{"formula": "Na3InF6", "sg": "P21/c", "xc": "DFT (r2SCAN)", "shear elastic modulus [GPa]": 23, "elastic modulus (E) [GPa]": 60}
{"formula": "NaCaAs3O9", "sg": "P-1", "xc": "r²SCAN+rVV10", "shear elastic modulus [GPa]": 25, "elastic modulus (E) [GPa]": 66}
{"formula": "ordered VW0.5Mo0.5", "sg": "F-43m, No. 216", "xc": "DFT (r2SCAN)", "shear elastic modulus [GPa]": 64, "elastic modulus (E) [GPa]": 176}
{"formula": "MnCO3", "sg": "P2/c, No. 13", "xc": "r²SCAN+U", "shear elastic modulus [GPa]": 35, "elastic modulus (E) [GPa]": 94}
{"formula": "Al3FeMn2", "sg": "P4/mmm, No. 123", "xc": "DFT (r2SCAN)", "shear elastic modulus [GPa]": 80, "elastic modulus (E) [GPa]": 196}
{"formula": "Th2CN", "sg": "R-3m, No. 166", "xc": "DFT (r2SCAN)", "shear elastic modulus [GPa]": 89, "elastic modulus (E) [GPa]": 226}
{"formula": "FeNaO2", "sg": "Pna21, No. 33", "xc": "r²SCAN+U", "shear elastic modulus [GPa]": 29, "elastic modulus (E) [GPa]": 77}
{"formula": "CoV", "sg": "Pm-3m, No. 221", "xc": "DFT (r2SCAN)", "shear elastic modulus [GPa]": 106, "elastic modulus (E) [GPa]": 271}